Simulation summary

Co3Ni7 (space group Amm2), +2% uniaxial strain along [100] by r²SCAN → density of states within about 0.2 eV of the Fermi level 0.924 states/eV per atom, spin polarisation near the Fermi level -68.78 %, largest spin moment on one atom 1.957 μB
Cu2In2SnSb (space group R3m) by MS-B86bl (remark: doubtful) → density of states within about 0.2 eV of the Fermi level 0.321 states/eV per atom
Sn (space group Pm-3n) by GGA-PBEsol (remark: doubtful: the k-mesh, or the interpolation on it, may be too coarse) → density of states within about 0.2 eV of the Fermi level 0.578 states/eV per atom
Sc2Zn5Hg (space group Amm2) by WC → density of states within about 0.2 eV of the Fermi level 0.494 states/eV per atom
PuRh3 (space group Pm-3m), +2.4% biaxial strain in the (111) plane by r²SCAN+SOC → density of states within about 0.2 eV of the Fermi level 2.698 states/eV per atom, mean Fermi velocity 1.173 10⁵ m/s, energy relative to the unstrained cell 16.61 meV/atom, mean in-plane stress, positive in tension 6.663 GPa
bcc Si by OFR2 → density of states within about 0.2 eV of the Fermi level 0.448 states/eV per atom, mean Fermi velocity 18.13 10⁵ m/s
CsCl-type SnTe, at 2 GPa by GGA-PBEsol → density of states within about 0.2 eV of the Fermi level 0.668 states/eV per atom, mean Fermi velocity 8.708 10⁵ m/s
Y2Re2CSi2 (space group C2/m), at 12 GPa by GGA-PBEsol → density of states within about 0.2 eV of the Fermi level 0.505 states/eV per atom
Mo3Pt5 (space group Pmm2) by WC → density of states within about 0.2 eV of the Fermi level 0.891 states/eV per atom
TiRhCoPb (space group F-43m) by GGA-PBEsol (remark: not the ground state) → density of states within about 0.2 eV of the Fermi level 0.798 states/eV per atom, mean Fermi velocity 1.717 10⁵ m/s, spin polarisation near the Fermi level -21.99 %, shear modulus (Hill average) 21.71 GPa, Young's modulus (Hill average) 62.50 GPa, elastic constant C11 173.5 GPa
AgNiS2 (space group P63/mmc), +2.25% biaxial strain in the (0001) plane by r²SCAN → density of states within about 0.2 eV of the Fermi level 0.702 states/eV per atom, energy relative to the unstrained cell 7.502 meV/atom, mean in-plane stress, positive in tension 3.048 GPa
Ta2SnTe3S3 (space group Cm) by r²SCAN+D3(BJ) (remark: doubtful) → density of states within about 0.2 eV of the Fermi level 0.309 states/eV per atom
Al4N2AsSb (space group Pmm2), +1% biaxial strain in the (100) plane by r²SCAN-L → density of states within about 0.2 eV of the Fermi level 0.199 states/eV per atom
AlBSb2 (space group R3m), +0.75% biaxial strain in the (10-10) plane by r²SCAN → density of states within about 0.2 eV of the Fermi level 0.023 states/eV per atom, energy relative to the unstrained cell 1.293 meV/atom, mean in-plane stress, positive in tension 1.171 GPa
La5InSe4 (space group I4/m), -1% uniaxial strain along [110] by r²SCAN → density of states within about 0.2 eV of the Fermi level 0.445 states/eV per atom, energy relative to the unstrained cell 0.809 meV/atom, uniaxial stress, positive in tension -0.831 GPa
HfTaAl (space group P63/mmc) by GGA-PBEsol → density of states within about 0.2 eV of the Fermi level 0.386 states/eV per atom, shear modulus (Hill average) 78.38 GPa, Young's modulus (Hill average) 200.9 GPa, elastic constant C11 269.0 GPa, elastic constant C12 125.8 GPa, elastic constant C13 60.19 GPa
RhCu2Al3 (space group P-3m1) by r²SCAN → density of states within about 0.2 eV of the Fermi level 0.218 states/eV per atom, shear modulus (Hill average) 70.56 GPa, Young's modulus (Hill average) 184.8 GPa, elastic constant C11 286.6 GPa, elastic constant C12 118.3 GPa, elastic constant C13 81.23 GPa
Ag5Cu3 (space group Amm2), +0.8% uniaxial strain along [010] by GGA-PBEsol → density of states within about 0.2 eV of the Fermi level 0.262 states/eV per atom, uniaxial stress, positive in tension 0.736 GPa
ScTaCoSi2 (space group C2/m) by BEEF-vdW → density of states within about 0.2 eV of the Fermi level 0.668 states/eV per atom
Nb5CoZn4 (space group P4/mmm) by GGA-PBEsol → density of states within about 0.2 eV of the Fermi level 0.670 states/eV per atom, spin polarisation near the Fermi level 3.47 %, shear modulus (Hill average) 68.25 GPa, Young's modulus (Hill average) 180.1 GPa, elastic constant C11 256.4 GPa, elastic constant C12 102.8 GPa
Mg3Y4Ga (space group P4/mmm) by PBEsol+SOC → density of states within about 0.2 eV of the Fermi level 1.008 states/eV per atom
LaY2Co2B2O3 (space group I4/mmm), +1% biaxial strain in the (001) plane by r²SCAN+rVV10 → density of states within about 0.2 eV of the Fermi level 0.291 states/eV per atom
ScAg5As (space group P4/mmm), +2% biaxial strain in the (001) plane, other dimensions held by SCAN+rVV10 → density of states within about 0.2 eV of the Fermi level 0.493 states/eV per atom
TiMnFe4 (space group F-43m), +2.25% shear strain between [001] and [110] by MS0 (remark: doubtful) → density of states within about 0.2 eV of the Fermi level 0.532 states/eV per atom, spin polarisation near the Fermi level 10.25 %, largest spin moment on one atom 3.613 μB
HfZrCo2Pd2Zn2 (space group P-4m2) by HISS → density of states within about 0.2 eV of the Fermi level 0.414 states/eV per atom
WMnPd4 (space group P4/mmm) by r²SCAN (remark: not the ground state) → density of states within about 0.2 eV of the Fermi level 0.471 states/eV per atom, spin polarisation near the Fermi level 3.19 %, largest spin moment on one atom 4.082 μB
RhCu5 (space group C2/m) by TM → density of states within about 0.2 eV of the Fermi level 0.501 states/eV per atom
EuCuSCl (space group P4/nmm) by GGA-PBEsol → density of states within about 0.2 eV of the Fermi level 2.243 states/eV per atom, spin polarisation near the Fermi level 98.66 %, largest spin moment on one atom 6.601 μB
Cr3In (space group Pm-3n) by r²SCAN → density of states within about 0.2 eV of the Fermi level 0.847 states/eV per atom
TiPdSi2 (space group P4/mmm), -1% biaxial strain in the (001) plane by GGA-PBEsol → density of states within about 0.2 eV of the Fermi level 0.466 states/eV per atom, mean Fermi velocity 4.417 10⁵ m/s, energy relative to the unstrained cell 1.930 meV/atom, mean in-plane stress, positive in tension -2.406 GPa
YbRh3B2 (space group P6/mmm) by SG4 → density of states within about 0.2 eV of the Fermi level 0.177 states/eV per atom
Sc3FeSn (space group Pm-3m) by MVS → density of states within about 0.2 eV of the Fermi level 0.560 states/eV per atom